Ge4Si3 (No. 119); r2SCAN; unit cell dimension a: 3.939 Å; lattice parameter c: 38.89 Å
V2Se (No. 129), isolated sheet, thickness of 2 layers; TM; electron work function: 3.99 eV
B19 VPt; optB86b-vdW (remark: doubtful: it includes the strain energy of another functional's geometry); ΔH_f: -0.56 eV/atom
InAl2BP4 (No. 8), neutral phosphorus vacancy (site 3 of 4), 32-atom simulation cell; r2SCAN (remark: doubtful: the result may have an error that comes from the set-up or the analysis); average outward breathing displacement of the defect's nearest neighbours: 0.591 Å